Task: estimate the DFT (r2SCAN) result for interstitial Cl in In2AlN3 (Cmc21).
Answer: volume that one added Cl atom takes up 19.4 Å³ and change of the cell's net moment with one Cl atom added 1 μB

Task: estimate the DFT (r2SCAN) result for interstitial Cl in Sc3C4 (P4/mnc) (remark: with one C atom pushed out of its site).
Answer: volume that one added Cl atom takes up 24.8 Å³

Q: What does DFT (r2SCAN) give for interstitial Cl (Cl_i) in orthorhombic B1 Co2 Fe1 (Pnma) (remark: with one B atom pushed out of its site)?
A: The volume that one added Cl atom takes up is 17.8 Å³.

Q: What does DFT (r2SCAN) give for interstitial Cl (Cl_i) in monoclinic B2 Ni5 (C2/c) (remark: with one B atom pushed out of its site)?
A: The volume that one added Cl atom takes up is 16.9 Å³.

Q: What does DFT (r2SCAN) give for interstitial Cl (Cl_i) in monoclinic C3 N6 Y2 (C2/m)?
A: The volume that one added Cl atom takes up is 11.3 Å³ and the change of the cell's net moment with one Cl atom added is 1 μB.

Task: estimate the DFT (r2SCAN) result for interstitial Cl (Cl_i) in monoclinic O4 Ru1 Zn1 (P2/c).
Answer: volume that one added Cl atom takes up 22.9 Å³ and change of the cell's net moment with one Cl atom added 2.97 μB

Q: What does DFT (r2SCAN) give for interstitial Cl (Cl_i) in Ti2InN MAX phase?
A: The volume that one added Cl atom takes up is 29.3 Å³ and the change of the cell's net moment with one Cl atom added is 0.00 μB.

Task: estimate the DFT (r2SCAN) result for interstitial Cl in Sc4HfN5 (Immm) (remark: with one N atom pushed out of its site).
Answer: volume that one added Cl atom takes up 22.0 Å³

Q: What does DFT (r2SCAN) give for interstitial Cl in Ir2Ge5 (C2/c)?
A: The volume that one added Cl atom takes up is 37.0 Å³ and the change of the cell's net moment with one Cl atom added is 0.00 μB.

Task: estimate the DFT (r2SCAN) result for interstitial Cl (Cl_i) in rhombohedral ordered Hf0.5Zr0.5N (R-3m) (remark: with one N atom pushed out of its site).
Answer: volume that one added Cl atom takes up 24.0 Å³

Q: What does DFT (r2SCAN) give for interstitial Cl (Cl_i) in orthorhombic ordered TiGe0.5Si1.5 (Pmmn)?
A: The volume that one added Cl atom takes up is 32.0 Å³ and the change of the cell's net moment with one Cl atom added is 0.00 μB.

Task: estimate the DFT (r2SCAN) result for interstitial Cl (Cl_i) in tetragonal Hf2 N3 Ti1 (I4/mmm).
Answer: volume that one added Cl atom takes up 22.0 Å³ and change of the cell's net moment with one Cl atom added 0.00 μB

Q: What does DFT (r2SCAN) give for interstitial Cl (Cl_i) in tetragonal Al6 Mo1 Ti1 (P4/mmm)?
A: The volume that one added Cl atom takes up is 27.7 Å³ and the change of the cell's net moment with one Cl atom added is 0.00 μB.

Task: estimate the DFT (r2SCAN) result for interstitial Cl (Cl_i) in orthorhombic Ta3 W1 (Immm).
Answer: volume that one added Cl atom takes up 17.1 Å³ and change of the cell's net moment with one Cl atom added 0.00 μB

Q: What does DFT (r2SCAN) give for interstitial Cl (Cl_i) in hexagonal C1 Co1 N2 (P63/mmc)?
A: The volume that one added Cl atom takes up is 33.4 Å³ and the change of the cell's net moment with one Cl atom added is 1 μB.

Q: What does DFT (r2SCAN) give for interstitial Cl (Cl_i) in cubic Hf3 Mg1 N4 (Pm-3m)?
A: The volume that one added Cl atom takes up is 23.6 Å³ and the change of the cell's net moment with one Cl atom added is 0.00 μB.

Q: What does DFT (r2SCAN) give for interstitial Cl (Cl_i) in tetragonal O8 Si1 Zr3 (I-42m) (remark: with one O atom pushed out of its site)?
A: The volume that one added Cl atom takes up is 19.9 Å³.

Task: estimate the DFT (r2SCAN) result for interstitial Cl (Cl_i) in monoclinic N6 Zr5 (C2/m).
Answer: volume that one added Cl atom takes up 16.7 Å³ and change of the cell's net moment with one Cl atom added 0.00 μB

Task: estimate the DFT (r2SCAN) result for interstitial Cl (Cl_i) in monoclinic Pt3 Sb4 Sn2 (Pm).
Answer: volume that one added Cl atom takes up 23.1 Å³ and change of the cell's net moment with one Cl atom added 0.00 μB

Q: What does DFT (r2SCAN) give for interstitial Cl (Cl_i) in hexagonal GdInO3?
A: The volume that one added Cl atom takes up is 14.3 Å³ and the change of the cell's net moment with one Cl atom added is -1 μB.

Task: estimate the DFT (r2SCAN) result for interstitial Cl (Cl_i) in monoclinic Ni1 Pd1 Si2 (P21/m) (remark: with one Si atom pushed out of its site).
Answer: volume that one added Cl atom takes up 26.5 Å³

Task: estimate the DFT (r2SCAN) result for interstitial Cl (Cl_i) in rhombohedral N8 Sc3 Zr5 (R-3m) (remark: with one N atom pushed out of its site).
Answer: volume that one added Cl atom takes up 23.5 Å³

Q: What does DFT (r2SCAN) give for interstitial Cl (Cl_i) in monoclinic N6 Y5 Zr1 (C2/m) (remark: with one N atom pushed out of its site)?
A: The volume that one added Cl atom takes up is 21.2 Å³.